Simulation summary

With r2SCAN+rVV10, we obtain for Tl2CeBr2Cl4 [C2/m] an E(VB) − E(VB−1) of 0.16 eV.
Calculations on LaMg4Ag [P-62m] with r2SCAN yield a ħω_p of 3.15 eV, a vF,rms of 3.89 ×10⁵ m/s, a resistivity–mean free path product (ρλ) of 20.7 ×10⁻¹⁶ Ω m², a smallest intraband plasma frequency of 2.27 eV, a maximum plasma frequency of 4.41 eV and an electrical resistivity times electron mean free path (ρ·λ) for transport along the best axis of 10.8 ×10⁻¹⁶ Ω m².
With r2SCAN, we obtain for scandium(III) selenide (Sc2Se3) [Fddd] a B/G of 1.46, a longitudinal acoustic velocity of 4.70 km s⁻¹, a transverse wave speed cT of 2.81 km s⁻¹, a mean sound velocity vm of 3.11 km s⁻¹, a characteristic Debye temperature Θ of 320 K and a κL,min of 0.69 W/m·K.
Calculations on Rb5Nb2S4Cl9 [Immm] with r2SCAN+rVV10 yield a 4p-projected electron count per Rb site in the occupied bands of 6.0, a barycentre of the filled part of the Rb 4p band referenced to the valence band edge Ev of -10.32 eV, a 4d-projected electron count per Nb site in the occupied bands of 3.8, a 3p-projected electron count per S site in the occupied bands of 4.2, a 3p-projected electron count per Cl site in the occupied bands of 5.6 and a barycentre of the filled part of the Cl 3p band referenced to the valence band edge Ev of -2.87 eV.
Calculations on BaAlSi4O3N5 [Cmc21] with r2SCAN yield an E(VB) − E(VB−1) of 0.03 eV.
Calculations on CsAg2AuTe2 [C2/m] with r2SCAN+rVV10 yield an average QTAIM charge of Cs of 0.76 e, an average QTAIM charge of Ag of 0.16 e, an average QTAIM charge of Au of -0.22 e and an average QTAIM charge of Te of -0.43 e.
With r2SCAN, we obtain for MgAg3Zn3 [P63/m] an average QTAIM charge of Mg of 1.57 e, an average QTAIM charge of Ag of -0.60 e and an average QTAIM charge of Zn of 0.07 e.
With r2SCAN+U, we obtain for SrMn(PO4)2 [P-3] a Curie temp. of 3.4 K, a T_ord (mean field) of 7.1 K, a Curie–Weiss θ of 7.1 K and a width of the magnon spectrum of 1.8 meV.
Calculations on strontium hydroxide bromide (Sr(OH)Br) [C2/m] with r2SCAN yield a 2p-projected electron count per O site in the occupied bands of 5.2, a barycentre of the filled part of the O 2p band referenced to the valence band edge Ev of -1.60 eV, a 1s-projected electron count per H site in the occupied bands of 0.3, a barycentre of the filled part of the H 1s band referenced to the valence band edge Ev of -4.39 eV, a 4p-projected electron count per Br site in the occupied bands of 5.8 and a barycentre of the filled part of the Br 4p band referenced to the valence band edge Ev of -0.93 eV.
Calculations on Co3Ir [Pmm2] with r2SCAN yield an interband contribution to ε2 at 0.5 eV of 59, an interband contribution to ε2 at 0.75 eV of 41, an interband contribution to ε2 at 1 eV of 36, an interband contribution to ε2 at 1.25 eV of 38, an interband contribution to ε2 at 1.5 eV of 50 and an interband contribution to ε2 at 2 eV of 35.
Calculations on Rb2TcI4Br2 [I4/mmm] with r2SCAN+rVV10 yield an energy above the convex hull of 7 meV/atom, a cohesive energy of 2.95 eV atom⁻¹, a theoretical density of 4.68 g/cm^3 and a formation enthalpy with spin-orbit coupling of -1.043 eV atom⁻¹.
With r2SCAN+rVV10, we obtain for K3Sm2AcTe6 [C2/m] (remark: 4f levels left out) an energy above the convex hull of 7 meV/atom, a theoretical density of 5.19 g/cm^3 and a formation enthalpy with spin-orbit coupling of -1.678 eV atom⁻¹.